Computed values

HfZrTi2S8 (space group P3m1, #156) by HSE06+D3(BJ) -> theoretical band gap E_g 1.04 eV
Sr2YAgF8 (space group I4/mmm, #139) by MS0 -> volume 15.4 Å³/atom
Hg3MgZn3Se7 (space group P1, #1) by SOGGA (remark: doubtful: it includes the strain energy of another functional's geometry) -> excess enthalpy over a mechanical mixture of R3 Hg3Zn4Se7 and R3 Hg3Mg4Se7 1.804 meV per atom
SrMg3SnN4 (space group Cm), +2.25% biaxial strain in the (001) plane by GW (G₀W₀@HSE06) -> theoretical E_g^dir 2.428 eV